First-principles data

Compound; Space group; System; Functional; Remark; Result
the reaction PF2O* → PFO* + F* on Mo(110); -; -; harmonic transition-state theory on optB88-vdW//rev-vdW-DF2; the same calculation in rev-vdW-DF2 missed its lab check on barriers; "base-10 logarithm of the forward reaction rate constant in s⁻¹ at 200 °C 8.7; base-10 logarithm of the forward reaction rate constant in s⁻¹ at 300 °C 9.5; base-10 logarithm of the forward reaction rate constant in s⁻¹ at 400 °C 10.1; log10 of the reverse rate constant in s⁻¹ at 300 °C, per site at unit coverages 3.4"
slab model of the tetragonal HfO₂ (110) surface (P42/nmc, free-standing, 6 cation layers); -; Miller indices referred to a 3.6 × 3.6 × 5.2 Å cell, 4 H₂O adsorbed per 26 Å² surface cell on each side; r2SCAN+rVV10; "not checked against measurements; some molecules are loosely bound and turn easily; sensitive to the arrangement of H; the k-mesh can miss a band edge"; electron affinity (EA) based on the bulk conduction band edge, averaged over the top and bottom surfaces 1.44 eV
SiHI₂* → SiI₂* + H* step on ruthenium/silicon-terminated CsCl-type RuSi(110); -; -; harmonic transition-state theory on r2SCAN+rVV10//rev-vdW-DF2; the same calculation in rev-vdW-DF2 missed its lab check on barriers; "base-10 logarithm of the forward reaction rate constant in s⁻¹ at 200 °C 5.1; base-10 logarithm of the forward reaction rate constant in s⁻¹ at 300 °C 6.6; base-10 logarithm of the forward reaction rate constant in s⁻¹ at 400 °C 7.7; log10 of the reverse rate constant in s⁻¹ at 300 °C, per site at unit coverages 10.9"
isolated neutral Si–Xe atom pair; -; lowest-energy electronic solution found, classical scattering integral over the repulsive part of the pair potential, energy as ECM; scalar-relativistic PBE0; not checked against measurements; "σMT(E = 100 eV) 4.63 Å²; σMT(E = 300 eV) 2.60 Å²; σMT(E = 1000 eV) 1.29 Å²; σMT(E = 3000 eV) 0.607 Å²"
B19 RhMo; -; r²SCAN geometry, b < a < c setting; LAK; the lattice has imaginary phonons at 295 K in one or more functionals; "product of bulk resistivity and electron mean free path for current along a, with constant mean free path 6.79 ×10⁻¹⁶ Ω m²; ρ₀λ product along b (constant mean free path approximation) 5.21 ×10⁻¹⁶ Ω m²; c-axis ρ₀λ figure of merit in the constant-mean-free-path approximation 7.18 ×10⁻¹⁶ Ω m²; product of bulk resistivity and electron mean free path ρ0λ (constant λ, conductivity averaged over directions) 6.27 ×10⁻¹⁶ Ω m²"
reduced-density amorphous InGaZnO₄ (ρ = 5.53 g cm⁻³); -; "O atom (bonded to 2 In and 2 Zn; 2.70 Å from the defect) at an O vacancy holding one H (charge -1; as H on metal; the missing O was bonded to 2 In, 1 Ga and 1 Zn; nearest metals Zn at 1.9 Å, Ga at 2.0 Å, In at 2.6 Å, In at 2.8 Å and Ga at 3.2 Å)"; r2SCAN; "such values missed their lab check; a learned potential made the glass; metals trap two of the electrons, and in HSE06 such forms are almost never as stable as charge +1"; "¹⁷O quadrupole coupling C_Q (eQV_zz/h) -2.48 MHz; EFG asymmetry parameter η 0.24"
amorphous Ga₂O₃ (a-Ga₂O₃); -; "Ga atom (neighbours O at 1.86, 1.87, 1.91 and 1.92 Å; nearest metal Ga at 2.78 Å; 1.9 Å from the defect) at an O vacancy (charge +1; the missing O was bonded to 3 Ga; nearest metals Ga at 1.7 Å, Ga at 1.9 Å, Ga at 2.1 Å, Ga at 3.0 Å and Ga at 3.5 Å)"; LAK on r2SCAN geometries; "not checked against measurements; a learned potential made the glass; the isotropic part lacks core polarization; this form is never the stable one in HSE06"; "isotropic hyperfine parameter for ⁶⁹Ga 295 MHz; ⁶⁹Ga hyperfine tensor principal component with the smallest absolute value 275 MHz; intermediate-magnitude principal value of the ⁶⁹Ga hyperfine tensor 277 MHz; ⁶⁹Ga hyperfine coupling Azz (largest-magnitude principal value) 334 MHz"
Al-Lu compound Al₂Lu; Fd3̄m; C in an interstitial position; r2SCAN; not checked against measurements; "formation energy above that of the most favorable C site, at the Al-rich extreme where the formation energy of a native defect falls to zero 0.00 eV; formation energy above that of the most favorable C site, at the Lu-rich extreme where the formation energy of a native defect falls to zero 0.00 eV; relative formation energy of C (most stable site = 0) at chemical potentials midway between the two limits 0.00 eV"
aqueous conversion of [Ba(H3SiO4)(H2O)7]⁺ (dodecahedral, singlet, ligand bound by 1 OH, protonated at O ×2 and coordinated O) to [Ba(H3SiO4)(H2O)8]⁺ (tricapped trigonal prismatic, singlet, ligand bound by 1 OH, protonated at O ×2 and coordinated O); -; "balanced by liquid water; ligand, in any protonation state: silicate"; ωB97M-V/SMD//B3LYP-D4 with 12 explicit outer waters and a learned potential's vibrations; "not checked against measurements; unsure by about 10 kJ/mol"; standard-state Gibbs free energy change (25 °C) 9.0 kJ/mol
gaseous IrClBr2⁻; -; doublet, anion of: dibromochloroiridium; ωB97X-D3(BJ); a ground state's spin is unsure; "R_Ir–Cl 2.271 angstrom; shortest Ir–Br bond length (central atom to ligand) 2.372 angstrom; max. central atom-ligand distance d(Ir-Br) 2.401 angstrom; θ_Br-Ir-Br 96 degrees; smallest ∠(Br–Ir–Cl) 96 degrees; widest Br–Ir–Cl angle 169 degrees"
H interstitial in amorphous In-Zn-O (In:Zn = 5:1); -; average over sites; HSE06; "a learned potential made the glass; not checked against measurements; some of its traps are shallow in r2SCAN, and may ionise in a larger cell"; E(OH beside 2 trapped e⁻) − E(hydride) at charge -1 -0.54 eV
gaseous benzotriazole; -; -; binary-encounter-Bethe (BEB) theory on Hartree-Fock orbitals with an ωB97M-V threshold; not checked against measurements; "total electron-impact ionization cross section at 10 eV 0.290 Å²; total electron-impact ionization cross section at 12 eV 0.956 Å²; total electron-impact ionization cross section at 15 eV 2.37 Å²; total electron-impact ionization cross section at 20 eV 5.33 Å²; total electron-impact ionization cross section at 30 eV 10.2 Å²; total electron-impact ionization cross section at 50 eV 14.8 Å²"
β-Si₃N₄(0001) with 6.0 NH₂/nm² and 6.0 NH/nm²; -; band of the scissor of NH2 bonded to Si (3 modes per cell) at the reacting site after the step N-H* + SiMe3(NMe2) → N-SiMe2(NMe2)* + CH4, 1.5 nm² surface cell; rev-vdW-DF2; "such values missed their lab check in r2SCAN+rVV10; the product may have lower forms"; intensity-weighted harmonic frequency ΣI_iω_i/ΣI_i 1480 cm^-1
SiH₃N(C(CH₃)(NCH₃))(CH₃) adsorbed on the nickel-terminated (100) surface of δ-phase Ni₂Si (indexed with b < a < c); -; -; detailed balance with unit sticking on r2SCAN+rVV10//rev-vdW-DF2; "the same calculation in rev-vdW-DF2 missed its lab check on binding energies; some starts fell apart, so it may be short-lived"; "desorption rate constant at 200 °C, log10(k/s⁻¹) -14.3; desorption rate constant at 300 °C, log10(k/s⁻¹) -8.3; desorption rate constant at 400 °C, log10(k/s⁻¹) -4.2"
SiH3(NMe2) adsorbed on fluorinated monoclinic ZrO2(-111), with 18.0 F per nm²; -; coverage 0.75 per nm², intact; r2SCAN+rVV10; "the surface is metastable, as it has a lower form; a bond of the surface opens"; "total Bader charge summed over the adsorbate atoms, net of nuclear charge 0.20 e; vacuum level shift ΔE_vac due to adsorption -1.09 eV"
aqueous cleavage of the Si-Si bond of SiH(OSiH3)2-SiH3 (a cluster model of silicon's native oxide) by HF; -; extra explicit waters: 3, etchant: 1 M, mechanism: associative; PBE0-D3(BJ)/SMD//B3LYP-D4; "this method missed its lab check; the change with temperature is unreliable"; common logarithm of the transition-state theory (TST) rate per bond per second in 1 molar etchant at 80 °C -2.2